Simulation summary

MnFeNi$_{6}$ (space group P4/mmm), -0.75% isotropic strain within the (110) plane / DFT (PBEsol) / DOS near E$_{F}$ (about ±0.4 eV): 0.903 states/eV per atom / spin polarisation near the Fermi level: -18.50 % / largest on-site spin moment: 3.151 μ_B / energy difference ΔE with respect to the unstrained lattice: 1.775 meV/atom / average in-plane stress (σ$_{xx}$ + σ$_{yy}$)/2 (tensile > 0): -3.272 GPa
MnFe3Ni3Co (space group Pmm2), at 9 GPa / revPBE / DOS near E$_{F}$ (about ±0.4 eV): 1.195 states/eV per atom / spin polarisation near the Fermi level: -24.72 % / largest on-site spin moment: 2.825 μ_B
RuCo$_{2}$NiSi$_{8}$ (space group P2/m), (001) in-plane biaxial strain of +1%, no out-of-plane cell relaxation / DFT (PBEsol) (remark: doubtful: the average over energy may be far from the value at the Fermi level itself, and can even change the other way) / DOS near E$_{F}$ (about ±0.4 eV): 0.352 states/eV per atom
MgAuP (space group Pnma) / DFT (PBE) / DOS near E$_{F}$ (about ±0.4 eV): 0.162 states/eV per atom
MgNiTi$_{4}$O$_{8}$ (space group F$\bar{4}$3m) / DFT (PBE) / DOS near E$_{F}$ (about ±0.4 eV): 0.557 states/eV per atom
La$_{3}$Co$_{2}$ (space group R$\bar{3}$) / LAK / DOS near E$_{F}$ (about ±0.4 eV): 0.986 states/eV per atom
Nb$_{3}$HfO$_{8}$ (space group Imm2) / DFT (r2SCAN) / DOS near E$_{F}$ (about ±0.4 eV): 0.257 states/eV per atom / energy per atom referenced to the Cmmm atomic arrangement: -49.26 meV/atom
TaZr2TiSi8 (space group Amm2) / DFT (PBEsol) / DOS near E$_{F}$ (about ±0.4 eV): 0.372 states/eV per atom
Pd2Au2In3Sn (space group Amm2) / LAK / DOS near E$_{F}$ (about ±0.4 eV): 0.317 states/eV per atom
Re4SeTe7 (space group P3m1) / DFT (PBEsol) / DOS near E$_{F}$ (about ±0.4 eV): 0.821 states/eV per atom / spin polarisation near the Fermi level: 0.89 % / largest on-site spin moment: 0.057 μ_B
W2Mo2BP (space group P21), +1.5% uniaxial strain along [100] / DFT (r2SCAN) / DOS near E$_{F}$ (about ±0.4 eV): 0.502 states/eV per atom / energy difference ΔE with respect to the unstrained lattice: 3.534 meV/atom / uniaxial stress (tension positive): 5.314 GPa
TaMo$_{5}$N$_{6}$ (space group C2/m), (001) in-plane biaxial strain of +3%, no out-of-plane cell relaxation / DFT-LDA / DOS near E$_{F}$ (about ±0.4 eV): 0.435 states/eV per atom / energy difference ΔE with respect to the unstrained lattice: 42.84 meV/atom / average in-plane stress (σ$_{xx}$ + σ$_{yy}$)/2 (tensile > 0): 22.57 GPa
TaTiCo$_{6}$Al$_{4}$ (space group Pmm2), -0.5% isotropic strain within the (001) plane / DFT (PBE) / DOS near E$_{F}$ (about ±0.4 eV): 0.525 states/eV per atom / spin polarisation near the Fermi level: 29.62 % / largest on-site spin moment: 0.611 μ_B / energy difference ΔE with respect to the unstrained lattice: 0.544 meV/atom / average in-plane stress (σ$_{xx}$ + σ$_{yy}$)/2 (tensile > 0): -1.390 GPa
LiZnC$_{12}$ (space group P6/mmm) / DFT (PBE) (remark: doubtful: it relaxed to a cell whose proportions differ from the given one's by over 8%) / DOS near E$_{F}$ (about ±0.4 eV): 0.135 states/eV per atom
Hf$_{2}$Si$_{4}$C$_{5}$ (space group R$\bar{3}$m), same cell size and shape as Ta$_{2}$Si$_{4}$C$_{5}$ / rVV10 / DOS near E$_{F}$ (about ±0.4 eV): 0.192 states/eV per atom
Pt$_{8}$Ge$_{3}$Si$_{5}$ (space group Pm), -0.5% isotropic strain within the (001) plane / rSCAN / DOS near E$_{F}$ (about ±0.4 eV): 0.254 states/eV per atom
W3C (space group Pnma) / DFT (PBEsol) / DOS near E$_{F}$ (about ±0.4 eV): 0.435 states/eV per atom
HfTiMo$_{2}$Si$_{8}$ (space group Pm) / DFT (r2SCAN) / DOS near E$_{F}$ (about ±0.4 eV): 0.371 states/eV per atom
SbNb$_{2}$AsO$_{10}$ (space group Pm), (001) in-plane biaxial strain of +3.6%, no out-of-plane cell relaxation / DFT (r2SCAN) (remark: doubtful) / DOS near E$_{F}$ (about ±0.4 eV): 0.071 states/eV per atom / energy difference ΔE with respect to the unstrained lattice: 32.04 meV/atom
Lu$_{2}$ScIn$_{9}$ (space group P$\bar{3}$m1) / DFT (PBE) / DOS near E$_{F}$ (about ±0.4 eV): 0.438 states/eV per atom
Ta$_{2}$MoReS$_{8}$ (space group Cm), -1.2% isotropic strain within the (100) plane / r2SCAN+D3(BJ) (remark: doubtful) / DOS near E$_{F}$ (about ±0.4 eV): 0.240 states/eV per atom
HfZrSi$_{4}$N$_{6}$ (space group P3m1) / rSCAN / DOS near E$_{F}$ (about ±0.4 eV): 0.085 states/eV per atom
Nb$_{6}$WC$_{2}$N$_{5}$ (space group P3m1), +0.5% isotropic strain within the (0001) plane / LAK / DOS near E$_{F}$ (about ±0.4 eV): 0.273 states/eV per atom
TiNbO$_{4}$ (space group Pmma) / DFT (r2SCAN) (remark: doubtful: the average over energy may be far from the value at the Fermi level itself, and can even change the other way) / DOS near E$_{F}$ (about ±0.4 eV): 0.596 states/eV per atom